We ran HSE on LiNd₂OsO₆ in P2₁/c, No. 14 (remark: 4f moments left out) and found that its net spin moment is 0.00 μB/atom.